Zr2PtGa2 [P4/mbm], (100) surface, 9.7 Å film by r2SCAN meta-GGA → mean distance to the nearest neighbour 2.632 Å, distance between the film's outermost nuclei 8.713 Å, shortest distance between two atoms 2.498 Å